First-principles data

With SevenNet-0 (machine-learned potential), we obtain for Nb3VO8 (Immm) a Debye temperature from elastic wave velocities of 466.7 K.
Calculations on the (001) surface of Ti3CuAl2 (P2/m) (13.6 Å film) with DFT-PBE yield a net magnetization of 0.2 μ_B/atom.
Calculations on a (100)-oriented surface of PbCdSe2 (Pmn2_1) (4.0 Å film) with HSE06@PBE yield an electron affinity of 3.9 eV.
Calculations on a (001)-oriented surface of pyrite-type silicon diphosphide (Pa-3) (11.4 Å film) with DFT-PBEsol yield an electron work function of 5.1 eV.
With PET-MAD-S 1.6+D3(BJ) (machine-learned potential), we obtain for a 2D sheet of Sb4SSeTe4 (Cm) (2 layers) a cleaving energy of 0.4 J m-2.
With PBE+D3(BJ), we obtain for a (110)-oriented surface of rocksalt magnesia (9.0 Å film) (remark: doubtful: it includes the strain energy of another functional's geometry) a surface energy γ of 2.6 J m-2. Experiment gives MgO (Fm-3m) a mean surface energy of 1 J/m² (298 K, in vacuum).
Calculations on the (001) surface of NiFe (Cccm) (8.7 Å film) with DFT-PBE yield a net magnetization of 1.7 μ_B/atom.
With PBE+D3(BJ), we obtain for a neutral Se vacancy (site 2 of 5) in Ga8Se5S3 (Cm) (32-atom cell) an average outward breathing displacement of the defect's nearest neighbours of -0.235 Å and a largest host-atom relaxation distance of 0.247 Å.
Calculations on Sn at the Al position (next to 1 As and 3 Sb) in Al3Sb2As (P3m1) (1 in 12) with r2SCAN+rVV10 (remark: doubtful: it includes the strain energy of another functional's geometry) yield a substitution energy of 1.4 eV.
With DFT-PBE, we obtain for a (001) thin film of titanium monosilicide (about 10 Å thick, with Al for the outermost Si) (remark: doubtful) an electron work function of 4.2 eV.
With DFT-PBE, we obtain for Ag2P2TeS5 (Cm) (remark: doubtful: the cell and its end members may not have kept one structure) a mixing energy relative to AgPS3 and AgPTe3 in the C2/m structure of 12.57 meV per atom.
Calculations on Sc2AlN3 (C2/m) with DFT (LDA) yield a calculated E_LUMO − E_HOMO of 0.177 eV.
Calculations on the (11-20) surface of alpha-NiS (P63/mmc) (5.1 Å film) with DFT-PBEsol yield a density of states within about 0.4 eV of the Fermi energy of 0.760 states/eV per atom.
With MACE-MPA-0 (machine-learned potential), we obtain for a (111)-oriented surface of L12 TiPd3 (Pm-3m) (8.9 Å film) a surface energy γ of 1.5 J m-2.
Calculations on a 2D sheet of 1T-iron(II) chloride (4 layers) with rev-vdW-DF2 yield a calculated E_g of 0.0 eV.
With B3LYP, we obtain for SnSiO4 (Cmmm) a calculated max. energy gap near E_F of 4.317 eV and a calculated E_LUMO − E_HOMO of 4.317 eV.
Calculations on a (11-20)-oriented surface of MgZnO2 (P3m1) (4.9 Å film) with PBE0@PBE yield an electron affinity of 2.8 eV.
With PBEsol+D3(BJ), we obtain for Ba2CuHgS4 (P4/mmm) (remark: doubtful) a density of states within about 0.4 eV of the Fermi energy of 0.122 states/eV per atom.
With PBE+D3(BJ), we obtain for Hf12As2S19Se3 (P1) (close pair) an energy change ΔE on forming the pair from isolated defects of -0.952 eV.
With DFT (LDA), we obtain for a neutral Te vacancy in Zn4SSeTe2 (Amm2) (32-atom cell, from the pure elements) (remark: doubtful: it includes the strain energy of another functional's geometry) a ΔE_f of 3.7 eV.
Calculations on InGaAlAsSb2 (Cm) with revPBE (remark: doubtful: it includes the strain energy of another functional's geometry) yield an E_form of -0.2 eV atom⁻¹.
Calculations on a (11-20)-oriented surface of GaAlO3 (R3c) (9.8 Å film) with DFT (LDA) yield an ionization potential of 7.4 eV.
With DFT-PBEsol, we obtain for a neutral Nb vacancy in TaNbCN (P6_3mc) (under -0.8% of biaxial strain in the (0001) plane, 32-atom cell, from the pure elements) a ΔE_f of 2.8 eV.
Calculations on a neutral W vacancy (next to 6 Ge and 4 Si) in W4Ge3Si5 (Amm2) (24-atom cell, from the pure elements) with PET-OMat-S (machine-learned potential) yield a ΔE_f of 2.6 eV.